DFT results

At the r²SCAN, for the best-conducting or the mean polarisation level, Ni₁₂Sn₃Te₂ (I4mm) (wavelength: 633, thickness: 10) (remark: above a zero of ε1 at 0.34 eV that is too damped to count) shows an energy of the first plasmon for the polarisation of highest conductivity or averaged over polarisations of 16.92 eV.